HfNbC2 [P4/mmm, tetragonal] by PET-OMAD-S (machine-learned potential) => bulk elastic modulus 254 GPa